Calculated properties

Formula	Case	Functional	Remark	Wavenumber of the soft transverse optical phonon polarised along a [cm^-1]	Soft-mode frequency (E ∥ b) [cm^-1]	Wavenumber of the soft transverse optical phonon polarised along c [cm^-1]	Soft-mode share of the a-axis lattice permittivity	Relative weight of the soft mode in the phonon part of the permittivity (E ∥ b)	Fractional soft-mode contribution to ε_ion along c
rutile TiO2 with 1 Sr for Ti and 2 interstitial H in 16 formula units	lowest arrangement found, stress-free, space group P1, the ideal rutile cell's axes a ≤ b	LDA	the same calculation in r2SCAN+rVV10 missed its lab check; the rutile cell can't hold a distortion that may lower it; undoped rutile TiO2 comes out much too soft	157	109	90	0.20	0.12	0.12
Ba-alloyed RP Sr₂TiO₄ (1 Sr → Ba per 4 f.u.)	sp. gr. P4mm, zero external stress, indexed on the ideal Ruddlesden-Popper cell, b ≥ a	r2SCAN+rVV10	this method missed its lab check	121	121	215	0.18	0.18	0.32
perovskite CaTiO₃ with 7 Ti replaced by Hf in a supercell of 8 formula units	unstressed P-1 structure, one quasi-random configuration, a ≤ b ≤ c in pseudocubic notation	PBEsol	the same calculation in r2SCAN+rVV10 missed its lab check	80	235	235	0.13	0.10	0.13
TiO₂ (rutile)	(111)-oriented film under 0% epitaxial strain, P42/mnm symmetry, axes of the ideal rutile cell, a ≤ b	LDA	the same calculation in r2SCAN+rVV10 missed its lab check; r2SCAN+rVV10 missed a lab check of how strain shifts anatase's soft mode; undoped rutile TiO2 comes out much too soft	129	129	123	0.49	0.49	1
(Zn, Ta) co-doped SrTiO₃ perovskite (1 Zn and 2 Ta on Ti sites per 8 f.u.)	most favorable arrangement found, cell and ions relaxed, space group P1, referred to pseudo-cubic axes a ≤ b ≤ c	r2SCAN+rVV10	this method missed its lab check; the cell is polar, so this may be a frozen ferroelectric's response; its symmetry isn't settled; omits the quantum motion that keeps real SrTiO3 non-polar	94	20	144	0.35	0.12	0.17
Ruddlesden-Popper Sr2TiO4 with 2 La for Sr and 2 Al for Ti in 4 formula units	lowest arrangement found, stress-free, space group Pmma, the ideal Ruddlesden-Popper cell's axes a ≤ b	r2SCAN+rVV10	this method missed its lab check	126	126	137	0.11	0.11	0.15
coherent rutile TiO₂/SnO₂ multilayer with periodic (110) stacking	1 cation planes alternating with 1, at zero stress, Pm space group, undistorted rutile axes ordered a ≤ b	PBEsol	the same calculation in r2SCAN+rVV10 missed its lab check; the cell is polar, so this may be a frozen ferroelectric's response; undoped rutile TiO2 comes out much too soft	211	211	92	0.33	0.33	0.50
NaCl-type MgO–CaO superlattice with (110) orientation	2 and 2 cation planes in turn, stress-free, space group Pmmn, pseudocubic axes a ≤ b	LDA	the same calculation in r2SCAN+rVV10 missed its lab check	277	277	138	0.32	0.32	0.91
SrTiO₃–CaZrO₃ perovskite superlattice with (111) orientation	3 and 1 cation planes in turn, stress-free, space group R3, pseudocubic axes a ≤ b ≤ c	LDA	the same calculation in r2SCAN+rVV10 missed its lab check; the cell is polar, so this may be a frozen ferroelectric's response; omits the quantum motion that keeps real SrTiO3 non-polar	178	178	197	0.11	0.15	0.16
Ruddlesden-Popper Sr3Ti2O7 with 4 Ca for Sr in 2 formula units	lowest arrangement found, stress-free, space group Cmc21, the ideal Ruddlesden-Popper cell's axes a ≤ b	LDA	the same calculation in r2SCAN+rVV10 missed its lab check; the cell is polar, so this may be a frozen ferroelectric's response	126	126	209	0.26	0.26	0.28
SrSnO₃ in its perovskite form	(110) film, biaxial ε∥ = +2%, SG Pnma, pc axes a ≤ b	r2SCAN+rVV10	this method missed its lab check; r2SCAN+rVV10 missed a lab check of how strain shifts anatase's soft mode	144	144	146	0.13	0.13	0.30
perovskite SrTiO₃ with 4 Sr replaced by Ba in a supercell of 8 formula units	one quasi-random cell, (001) film at -3% biaxial strain, space group P42mc, pseudocubic axes a ≤ b	r2SCAN+rVV10	this method missed its lab check; for one orientation of the dopants; the cell is polar, so this may be a frozen ferroelectric's response; r2SCAN+rVV10 missed a lab check of how strain shifts anatase's soft mode; omits the quantum motion that keeps real SrTiO3 non-polar	179	179	169	0.15	0.15	0.41
rutile TiO2 with 1 Be for Ti and 2 Sb for Ti in 8 formula units	lowest arrangement found, stress-free, space group P1, the ideal rutile cell's axes a ≤ b	LDA	the same calculation in r2SCAN+rVV10 missed its lab check; the rutile cell is partly reconstructed; the cell is polar, so this may be a frozen ferroelectric's response; undoped rutile TiO2 comes out much too soft	99	116	158	0.18	0.11	0.17
Ba/F co-substituted rutile TiO₂ (1 Ti-site Ba and 2 O-site F per 16 f.u.)	lowest-energy configuration found, relaxed to zero stress, space group P1, parent rutile axes with a ≤ b	LDA	the same calculation in r2SCAN+rVV10 missed its lab check; the rutile cell is partly reconstructed; the rutile cell can't hold a distortion that may lower it; the cell is polar, so this may be a frozen ferroelectric's response; undoped rutile TiO2 comes out much too soft	153	66	66	0.13	0.11	0.39
Al/F co-substituted rutile TiO₂ (1 Ti-site Al and 1 O-site F per 8 f.u.)	(101) epilayer commensurately strained on RuO₂, most stable atomic arrangement identified, sp. gr. P1, crystallographic axes of ideal rutile	LDA	the same calculation in r2SCAN+rVV10 missed its lab check; for one orientation of the dopants; r2SCAN+rVV10 missed a lab check of how strain shifts anatase's soft mode; undoped rutile TiO2 comes out much too soft	68	68	128	0.19	0.15	0.52
rutile (TiO₂)_16 cell with Mg occupying 1 of the Ti sites and 1 of the interstitial sites	lowest in energy of the arrangements tried, relaxed to σij = 0, Cm space group, indexed on the ideal rutile cell with a ≤ b	PBEsol	the same calculation in r2SCAN+rVV10 missed its lab check; the rutile cell can't hold a distortion that may lower it; undoped rutile TiO2 comes out much too soft	124	84	179	0.12	0.20	0.10